First-principles data

r2SCAN on r2SCAN+rVV10 geometries gives reacted RuO4 (turned into CH3O4Ru (with CH3 from the slab, on Si)) on amorphous SiO2 with 2.1 OSiMe3 and 2.1 OH per nm² (coverage 0.69 per nm²) (remark: one small patch, and a learned potential made the glass; the surface is metastable, as it has a lower form; other products may be lower) an adsorbate-induced VL shift vs. the surface before adsorption of 0.40 eV.

r2SCAN on r2SCAN+rVV10 geometries predicts that intact adsorbed TiBr4 on hydroxyl-covered (0001) face of alpha-Al₂O₃ bearing 15.3 bridged OH groups per square nanometre (adsorbed at a surface density of 0.73 × 10¹⁴ per cm²) has an adsorbate-induced VL shift vs. the surface before adsorption of 1.89 eV.

r2SCAN on r2SCAN+rVV10 geometries gives intact adsorbed GaMe3 on Si(100)(2×1) with 0.5 ML OH and 0.5 ML H paired on each dimer, with OH confined to one side of the row (adsorbed at a surface density of 0.85 × 10¹⁴ per cm²) an adsorbate-induced VL shift vs. the surface before adsorption of 0.40 eV.